Within PBE+D3(BJ), TaW3S6Te2 (P-6m2) (+3% biaxial strain in the (0001) plane) is found to have a strain energy per atom of 25.08 meV/atom and an average in-plane stress (tensile positive) of 6.786 GPa.
TaWC (C2/m, monoclinic) ((001)-plane biaxial strain: -3.6%, cell clamped out of plane) was studied in MACE-MPA-0 (machine-learned potential), where its strain energy per atom equals 96.69 meV/atom and its average in-plane stress (tensile positive) equals -36.92 GPa.
Within PET-OMat-S+D3(BJ) (machine-learned potential), KLaNBr (R3m, rhombohedral) ((11-20)-plane biaxial strain: +1.6%, cell clamped out of plane) is found to have a strain energy per atom of 3.873 meV/atom and an average in-plane stress (tensile positive) of 1.497 GPa.
SiO2 (Cmcm) (+0.5% biaxial strain in the (100) plane) was studied in Tersoff (force field), where its strain energy per atom equals 0.371 meV/atom and its average in-plane stress (tensile positive) equals 0.596 GPa.